DFT results

2H-SiC (space group P63mc), +2.25% shear strain between [0001] and [11-20] | DFT (PBE) | effective mass of electrons: 0.36 m_0 [experiment: unstrained SiC (α, P63mc): electron mass 0.6 m_e (averaged effective mass)]